Computed values

compound	space group	case	theory	result
B2 CaCd	Pm3̄m	-	r²SCAN	compression modulus 35 GPa
γ-MoC	P-6m2	(30-31) surface	r²SCAN	specific surface energy 3.48 J m-2